{"compound": "pristine (100) surface of TiN", "system": "reaction Ru(chd)(CO)3 → C9H7O3Ru* + H* (by C-H scission, on the surface's metal atoms; Ru(chd)(CO)3 = tricarbonyl(1,3-cyclohexadiene)ruthenium) at a full inhibitor layer of aniline (bound by aniline → C6H6N* + ½ H2; 4.5 per nm²), less one molecule per cell,, cell footprint 1.78 nm², gas pressure set to 10 Pa", "method": "transition-state theory on optB88-vdW//r2SCAN+rVV10", "remark": "not checked against measurements; assumes that the H is carried off; from a constrained structure, not a true saddle; other bonds change too; with estimated vibrations", "log10(r_net / s⁻¹) per site at 150 °C, competing reactions neglected": -19.7, "log10(r_net / s⁻¹) per site at 250 °C, competing reactions neglected": -16.3, "log10(r_net / s⁻¹) per site at 350 °C, competing reactions neglected": -14.0}
{"compound": "bare WC(0001), ending in W", "system": "reaction [C6H6N]* + Ru(tmm)(CO)3 → [C6H6N]Ru(tmm)(CO)2* + CO (Ru(tmm)(CO)3 = tricarbonyl(trimethylenemethane)ruthenium) at a full inhibitor layer of aniline (bound by aniline → C6H6N* + ½ H2; 3.4 per nm²), less one molecule per cell,, 0.88 nm² cell, gas at 10 Pa", "method": "transition-state theory on r2SCAN+rVV10", "remark": "not checked against measurements; from a constrained structure, not a true saddle; the layer has a lower form; with estimated vibrations", "log10(r_net / s⁻¹) per site at 150 °C, competing reactions neglected": -17.0, "log10(r_net / s⁻¹) per site at 250 °C, competing reactions neglected": -11.3, "log10(r_net / s⁻¹) per site at 350 °C, competing reactions neglected": -7.9}
{"compound": "non-crystalline HfO₂ with 6.7 surface OH groups per square nanometer", "system": "reaction acetone → C3H5O* + H* (as an enolate), cell footprint 1.19 nm², gas pressure set to 10 Pa", "method": "transition-state theory on HSE06-D3(BJ)//r2SCAN+rVV10", "remark": "r2SCAN+rVV10 missed its lab check on sticking probabilities; a by-product's leaving isn't counted; one patch of a glass that a learned potential made; the product can fall back, so it assumes a further step that takes 1 s; with estimated vibrations", "log10(r_net / s⁻¹) per site at 150 °C, competing reactions neglected": -8.3, "log10(r_net / s⁻¹) per site at 250 °C, competing reactions neglected": -9.6, "log10(r_net / s⁻¹) per site at 350 °C, competing reactions neglected": -10.5, "log10(r_net / s⁻¹) per site at 450 °C, competing reactions neglected": -11.2}
{"compound": "non-crystalline SiO₂ with 4.1 surface OH groups per square nanometer", "system": "reaction AlH3(NMe3) → AlH3* + NMe3 (AlH3(NMe3) = trihydrido(trimethylamine)aluminium), cell footprint 1.45 nm², gas pressure set to 10 Pa", "method": "transition-state theory on optB88-vdW//r2SCAN+rVV10", "remark": "r2SCAN+rVV10 missed its lab check on sticking probabilities; one patch of a glass that a learned potential made; the saddle may be that of another motion; the slab has a lower form", "log10(r_net / s⁻¹) per site at 150 °C, competing reactions neglected": -0.1, "log10(r_net / s⁻¹) per site at 250 °C, competing reactions neglected": 2.5, "log10(r_net / s⁻¹) per site at 350 °C, competing reactions neglected": 2.7, "log10(r_net / s⁻¹) per site at 450 °C, competing reactions neglected": 2.8}
{"compound": "(110)-oriented W with a (2×1) superstructure of O in threefold hollows (one O per two surface W atoms)", "system": "reaction [C6H6N]* + Hf(NMe2)4 → NMe2* + [C6H6N]Hf(NMe2)3 (Hf(NMe2)4 = tetrakis(dimethylamido)hafnium) at a full inhibitor layer of aniline (bound by aniline → C6H6N* + ½ H2; 3.5 per nm²), less one molecule per cell,, cell footprint 1.70 nm², gas pressure set to 10 Pa", "method": "transition-state theory on optB88-vdW//r2SCAN+rVV10", "remark": "not checked against measurements; from a constrained structure, not a true saddle; the separated products may be too high; with estimated vibrations", "log10(r_net / s⁻¹) per site at 150 °C, competing reactions neglected": -18.9, "log10(r_net / s⁻¹) per site at 250 °C, competing reactions neglected": -16.6, "log10(r_net / s⁻¹) per site at 350 °C, competing reactions neglected": -15.1}
{"compound": "non-crystalline Al₂O₃ with 7.2 surface OH groups per square nanometer", "system": "reaction O-H* + ZnEt2 → O-ZnEt* + C2H6 (ZnEt2 = diethylzinc) at a full inhibitor layer of (dimethylamino)trimethylsilane (bound by SiMe3(NMe2) + H* → SiC3H9* + C2H7N; 2.7 per nm²), cell footprint 1.11 nm², gas pressure set to 10 Pa", "method": "transition-state theory on HSE06-D3(BJ)//r2SCAN+rVV10", "remark": "not checked against measurements; one patch of a glass that a learned potential made; the slab has a lower form; with estimated vibrations", "log10(r_net / s⁻¹) per site at 150 °C, competing reactions neglected": -0.4, "log10(r_net / s⁻¹) per site at 250 °C, competing reactions neglected": -0.5, "log10(r_net / s⁻¹) per site at 350 °C, competing reactions neglected": -0.5}
{"compound": "amorphous TiO2 with 4.1 OH per nm², carrying the product of O-H* + Mo(MeCp)(CO)2(NO) → O-Mo(CO)2(NO)* + MeCpH", "system": "reaction Mo(CO)2(NO)* + H2 → Mo(CO)(NO)(H2)* + CO, cell footprint 1.46 nm², gas pressure set to 10 Pa", "method": "transition-state theory on r2SCAN+rVV10", "remark": "not checked against measurements; one patch of a glass that a learned potential made; with estimated vibrations", "log10(r_net / s⁻¹) per site at 150 °C, competing reactions neglected": -19.4, "log10(r_net / s⁻¹) per site at 250 °C, competing reactions neglected": -15.2, "log10(r_net / s⁻¹) per site at 350 °C, competing reactions neglected": -12.4, "log10(r_net / s⁻¹) per site at 450 °C, competing reactions neglected": -10.3}
{"compound": "amorphous WO3 with 4.1 OH per nm² (a model of tungsten's native oxide), carrying the product of O-H* + MoCp2H2 → O-MoH2(C5H5)* + CpH", "system": "reaction MoH2(C5H5)* + H2 → MoH3(C5H5)* + H* (with that H on an atom that held the fragment), cell footprint 1.46 nm², gas pressure set to 10 Pa", "method": "transition-state theory on optB88-vdW//r2SCAN+rVV10", "remark": "not checked against measurements; a higher saddle may lie on the way; an unconfirmed saddle; its electronic state is in doubt; one patch of a glass that a learned potential made; the product can fall back, so it assumes a further step that takes 1 s", "log10(r_net / s⁻¹) per site at 150 °C, competing reactions neglected": -10.7, "log10(r_net / s⁻¹) per site at 250 °C, competing reactions neglected": -10.6, "log10(r_net / s⁻¹) per site at 350 °C, competing reactions neglected": -10.6, "log10(r_net / s⁻¹) per site at 450 °C, competing reactions neglected": -10.6}
{"compound": "Si(100)-(2×1), with one H on each dimer atom, carrying the product of Ru(PhEt)(Et-chd) → Ru(PhEt)* + Et-chd", "system": "reaction RuH(PhEt)* + H2 → RuH(H2)* + PhEt, cell footprint 1.18 nm², gas pressure set to 10 Pa", "method": "transition-state theory on optB88-vdW//r2SCAN+rVV10", "remark": "not checked against measurements; a lower path may exist; the adsorbed product is no minimum; the precursor's own reaction is doubtful; the products lie above the transition state", "log10(r_net / s⁻¹) per site at 150 °C, competing reactions neglected": -12.5, "log10(r_net / s⁻¹) per site at 250 °C, competing reactions neglected": -8.5, "log10(r_net / s⁻¹) per site at 350 °C, competing reactions neglected": -5.9, "log10(r_net / s⁻¹) per site at 450 °C, competing reactions neglected": -4.0}
{"compound": "clean Ru(0001)", "system": "reaction [C3H5O]* + HfCl4 → Cl* + [C3H5O]HfCl3* at a full inhibitor layer of acetone (bound by acetone → C3H5O* + ½ H2; 4.4 per nm²), cell footprint 1.57 nm², gas pressure set to 10 Pa", "method": "transition-state theory on r2SCAN+rVV10", "remark": "not checked against measurements; from a constrained structure, not a true saddle; the product can fall back, so it assumes a further step that takes 1 s; the top may be a constrained point on the way into the layer; with estimated vibrations", "log10(r_net / s⁻¹) per site at 150 °C, competing reactions neglected": -3.0, "log10(r_net / s⁻¹) per site at 250 °C, competing reactions neglected": -4.9, "log10(r_net / s⁻¹) per site at 350 °C, competing reactions neglected": -6.2}
{"compound": "bare Cu(111)", "system": "reaction C6H5S* + H2O → PhSH + OH* at a full inhibitor layer of benzenethiol (bound by PhSH → C6H5S* + ½ H2; 5.4 per nm²), 1.48 nm² cell, gas at 10 Pa", "method": "transition-state theory on r2SCAN+rVV10", "remark": "this method missed its lab check on layers' densities and losses; includes a rearrangement of the surface; the loss may only thin the layer", "log10(r_net / s⁻¹) per site at 150 °C, competing reactions neglected": -5.8, "log10(r_net / s⁻¹) per site at 250 °C, competing reactions neglected": -4.4, "log10(r_net / s⁻¹) per site at 350 °C, competing reactions neglected": -3.5, "log10(r_net / s⁻¹) per site at 450 °C, competing reactions neglected": -2.8}
{"compound": "AlN(0001), with NH2 on three in four of the top Al atoms and NH3 on the rest, carrying the product of Mo(cht)(CO)3 → Mo(cht)(CO)2* + CO", "system": "reaction Mo(cht)(CO)2* + H2 → MoH(CO)2(cht·H)* (and then MoC9H10O2 leaves to the gas), 1.00 nm² cell, gas at 10 Pa", "method": "transition-state theory on rev-vdW-DF2//r2SCAN+rVV10", "remark": "not checked against measurements; an upper limit; the polar slab has an unscreened field", "log10(r_net / s⁻¹) per site at 150 °C, competing reactions neglected": -14.5, "log10(r_net / s⁻¹) per site at 250 °C, competing reactions neglected": -11.1, "log10(r_net / s⁻¹) per site at 350 °C, competing reactions neglected": -8.7, "log10(r_net / s⁻¹) per site at 450 °C, competing reactions neglected": -7.0}
{"compound": "bare Mo(110)", "system": "reaction [C6H5N]H* + Al(iBu)3 → [C6H5N]Al(iBu)2* + isobutane (Al(iBu)3 = triisobutylaluminium) at a full inhibitor layer of aniline (bound by aniline → C6H6N* + ½ H2; 2.6 per nm²), 1.54 nm² cell, gas at 10 Pa", "method": "transition-state theory on optB88-vdW//r2SCAN+rVV10", "remark": "not checked against measurements; with estimated vibrations", "log10(r_net / s⁻¹) per site at 150 °C, competing reactions neglected": -1.3, "log10(r_net / s⁻¹) per site at 250 °C, competing reactions neglected": -1.7, "log10(r_net / s⁻¹) per site at 350 °C, competing reactions neglected": -2.0}
{"compound": "bare cubic TaN(100), distorted", "system": "reaction MoCl5 → MoCl4* + Cl*, cell footprint 1.54 nm², gas pressure set to 10 Pa", "method": "transition-state theory on r2SCAN+rVV10", "remark": "this method missed its lab check on sticking probabilities; a structure isn't fully relaxed; from a constrained structure, not a true saddle; includes a rearrangement of the surface; its electronic state is in doubt; the ideal slab's distortion is peculiar to this cell; the product can fall back, so it assumes a further step that takes 1 s; with estimated vibrations", "log10(r_net / s⁻¹) per site at 150 °C, competing reactions neglected": 1.7, "log10(r_net / s⁻¹) per site at 250 °C, competing reactions neglected": 2.1, "log10(r_net / s⁻¹) per site at 350 °C, competing reactions neglected": 1.7, "log10(r_net / s⁻¹) per site at 450 °C, competing reactions neglected": 1.4}
{"compound": "OH-terminated wurtzite ZnO(0001) with a bridging hydroxyl density of 5.6 nm⁻²", "system": "reaction MoCl5 → MoCl4* + Cl* at a full inhibitor layer of aniline (bound by aniline + OH* → C6H6N* + H2O; 4.9 per nm²), less one molecule per cell,, cell footprint 1.44 nm², gas pressure set to 10 Pa", "method": "transition-state theory on rev-vdW-DF2//r2SCAN+rVV10", "remark": "not checked against measurements; from a constrained structure, not a true saddle; in the adsorbed product the ligand only bridges to the surface; other bonds change too; the adsorbed precursor is ionized, so this holds only at about one per cell; the inhibitors move aside, over an unknown barrier; the polar slab has an unscreened field; the product can fall back, so it assumes a further step that takes 1 s; the top may be a constrained point on the way into the layer; the top of the way in, as none of the reaction's own was located; with estimated vibrations", "log10(r_net / s⁻¹) per site at 250 °C, competing reactions neglected": -9.2, "log10(r_net / s⁻¹) per site at 400 °C, competing reactions neglected": -10.4, "log10(r_net / s⁻¹) per site at 550 °C, competing reactions neglected": -11.2}
{"compound": "clean Pt(111)", "system": "reaction HfCp(NMe2)3 → C11H22HfN3* + H* (by C-H scission; HfCp(NMe2)3 = (cyclopentadienyl)tris(dimethylamido)hafnium), cell footprint 1.07 nm², gas pressure set to 10 Pa", "method": "transition-state theory on optB88-vdW//r2SCAN+rVV10", "remark": "r2SCAN+rVV10 missed its lab check on sticking probabilities; its electronic state is in doubt; with estimated vibrations", "log10(r_net / s⁻¹) per site at 150 °C, competing reactions neglected": 3.2, "log10(r_net / s⁻¹) per site at 250 °C, competing reactions neglected": 4.1, "log10(r_net / s⁻¹) per site at 350 °C, competing reactions neglected": 4.0, "log10(r_net / s⁻¹) per site at 450 °C, competing reactions neglected": 4.0}
{"compound": "model of the native oxide film on cobalt, wurtzite CoO(0001) with bridging OH at a surface density of 5.7 nm⁻²", "system": "reaction O-H* + Mo(PhEt)2 → O-Mo(PhEt)(PhEt·H)* (Mo(PhEt)2 = bis(ethylbenzene)molybdenum), cell footprint 1.40 nm², gas pressure set to 10 Pa", "method": "transition-state theory on rev-vdW-DF2//r2SCAN+rVV10", "remark": "this method missed its lab check on sticking probabilities; a lower path may exist; the product can fall back, so it assumes a further step that takes 1 s; this method nearly closes the oxide's gap; with estimated vibrations", "log10(r_net / s⁻¹) per site at 150 °C, competing reactions neglected": -15.8, "log10(r_net / s⁻¹) per site at 250 °C, competing reactions neglected": -15.6, "log10(r_net / s⁻¹) per site at 350 °C, competing reactions neglected": -15.4, "log10(r_net / s⁻¹) per site at 450 °C, competing reactions neglected": -15.2}
{"compound": "amorphous Si₃N₄ film surface with NH₂ and NH site densities of 4.3 and 4.3 nm⁻², respectively", "system": "reaction N-H* + Ru(acac)2(CO)2 → N-Ru(acac)(CO)2* + Hacac (Ru(acac)2(CO)2 = bis(acetylacetonato)dicarbonylruthenium), cell footprint 2.33 nm², gas pressure set to 10 Pa", "method": "transition-state theory on rev-vdW-DF2//r2SCAN+rVV10", "remark": "this method missed its lab check on sticking probabilities; its edge-sharing tetrahedra may be unusually reactive; one patch of a glass that a learned potential made; the saddle may be that of another motion; the slab has a lower form", "log10(r_net / s⁻¹) per site at 150 °C, competing reactions neglected": -9.8, "log10(r_net / s⁻¹) per site at 250 °C, competing reactions neglected": -8.4, "log10(r_net / s⁻¹) per site at 350 °C, competing reactions neglected": -7.6, "log10(r_net / s⁻¹) per site at 450 °C, competing reactions neglected": -6.9}
{"compound": "hydroxylated monoclinic ZrO₂(1̄11) facet bearing 4.5 bridging OH groups per square nanometer", "system": "reaction O-H* + Ru(EtCp)(NC4H4) → O-Ru(NC4H4)* + EtCpH (Ru(EtCp)(NC4H4) = (ethylcyclopentadienyl)(pyrrolyl)ruthenium), cell footprint 1.33 nm², gas pressure set to 10 Pa", "method": "transition-state theory on rev-vdW-DF2//r2SCAN+rVV10", "remark": "this method missed its lab check on sticking probabilities; a higher saddle may lie on the way; an upper limit", "log10(r_net / s⁻¹) per site at 150 °C, competing reactions neglected": -10.0, "log10(r_net / s⁻¹) per site at 250 °C, competing reactions neglected": -6.5, "log10(r_net / s⁻¹) per site at 350 °C, competing reactions neglected": -5.3, "log10(r_net / s⁻¹) per site at 450 °C, competing reactions neglected": -4.6}
{"compound": "bare (100)-oriented Ge surface reconstructed into a p(2×2) pattern of tilted dimers", "system": "reaction Si3H8 → SiH2(SiH3)* + SiH3*, cell footprint 1.28 nm², gas pressure set to 10 Pa", "method": "transition-state theory on HSE06-D3(BJ)//r2SCAN+rVV10", "remark": "r2SCAN+rVV10 missed its lab check on sticking probabilities; a lower path may exist; with estimated vibrations", "log10(r_net / s⁻¹) per site at 150 °C, competing reactions neglected": -1.6, "log10(r_net / s⁻¹) per site at 250 °C, competing reactions neglected": -1.5, "log10(r_net / s⁻¹) per site at 350 °C, competing reactions neglected": -1.4, "log10(r_net / s⁻¹) per site at 450 °C, competing reactions neglected": -1.3}
{"compound": "(0001)-oriented hexagonal La₂O₃ with a hydroxyl-terminated surface carrying 10.0 OH sites per nm²", "system": "reaction [C4H9S]* + Ru(tmm)(CO)3 → [C4H9S]Ru(tmm)(CO)2* + CO (Ru(tmm)(CO)3 = tricarbonyl(trimethylenemethane)ruthenium) at a full inhibitor layer of butanethiol (bound by BuSH + OH* → C4H9S* + H2O; 5.8 per nm²), less one molecule per cell,, cell footprint 1.20 nm², gas pressure set to 10 Pa", "method": "transition-state theory on ωB97M-V//r2SCAN+rVV10", "remark": "not checked against measurements; a higher saddle may lie on the way; a spectator ligand has slipped on or left its metal; an unconfirmed saddle; other bonds change too; the slab has a lower form; the surface has many forms, and lower ones may exist; with estimated vibrations", "log10(r_net / s⁻¹) per site at 150 °C, competing reactions neglected": -33.2, "log10(r_net / s⁻¹) per site at 250 °C, competing reactions neglected": -27.1, "log10(r_net / s⁻¹) per site at 350 °C, competing reactions neglected": -22.9}
{"compound": "(2×1)-reconstructed Si₀.₅Ge₀.₅(100) with each dimer atom capped by one H", "system": "reaction PH2(tBu) → PH(tBu)* + H* (PH2(tBu) = (tert-butyl)phosphine), cell footprint 1.22 nm², gas pressure set to 10 Pa", "method": "transition-state theory on optB88-vdW//r2SCAN+rVV10", "remark": "r2SCAN+rVV10 missed its lab check on sticking probabilities; one random arrangement of the alloy; the product can fall back, so it assumes a further step that takes 1 s", "log10(r_net / s⁻¹) per site at 150 °C, competing reactions neglected": -7.3, "log10(r_net / s⁻¹) per site at 250 °C, competing reactions neglected": -8.5, "log10(r_net / s⁻¹) per site at 350 °C, competing reactions neglected": -9.2, "log10(r_net / s⁻¹) per site at 450 °C, competing reactions neglected": -9.8}